First-principles data

α-cristobalite SiO2(101) surface with a coverage of 4.9 F/nm², etch step (*O)2SiF2 + FNO(g) → (*O)SiF3 + *ONO (FNO breaking the Si-O back bond; once the site has reacted with 1 HF), 1.63 nm² slab model | RPBE//r2SCAN+rVV10 (remark: r2SCAN+rVV10 missed its lab check on barriers; a lower path may exist) | activation barrier (from the adsorbed state): 0.80 eV | transition-state energy (relative to the separated reactants): 0.97 eV | reverse barrier: 0.55 eV | overall barrier (largest rise from any state to a later one): 0.97 eV